Computed values

1. BiSmB2O6 (P-1, no. 2), window: 950 1250: r2SCAN meta-GGA frequency of the strongest IR mode between 950 and 1250 cm⁻¹ 958 cm⁻¹, IIR of the most intense line in the range 950–1250 cm⁻¹ 1175 km/mol per formula unit, summed intensity of all IR-active modes within 950–1250 cm⁻¹ per unit volume 19.70 km/mol per Å³, IR intensity ratio I_max(950–1250 cm⁻¹)/I_total(full spectrum) 11 %, ω_max(Γ) without LO-TO splitting 1162 cm⁻¹